First-principles data

Q: What does r2SCAN+rVV10 give for a surface Al atom (bonded to 3 O, and to Cl of the adsorbate; 0.5 Å above the adsorbate-free surface's top heavy atom) beside reacted SnCl4 (split into Cl3Sn (on Al and O) and Cl (on Al)) on clean (0001)-oriented α-Al2O3 surface (adsorbate coverage of 0.73 per nm²) (remark: other products may be lower)?
A: The smallest bond length d(Al–O) is 1.76 angstrom, the maximum Al–O bond length is 1.77 angstrom and the substrate–adsorbate bond distance d(Al–Cl) is 2.14 angstrom.